First-principles data

We ran PET-OMat-S+D3(BJ) (machine-learned potential) on stannite Cu2ZnSiTe4 (space group I-42m) (-1.2% biaxial strain in the (100) plane) and found that its wavenumber of the lowest-lying optical phonon at the Brillouin zone centre (negative if imaginary) is 44.20 cm-1. When Br<sub>3</sub>NaSn (space group Cmc2<sub>1</sub>) ((010) plane strained biaxially by +0.5%) is calculated with r2SCAN+rVV10, the wavenumber of the lowest-lying optical phonon at the Brillouin zone centre (negative if imaginary) is 29.68 cm-1.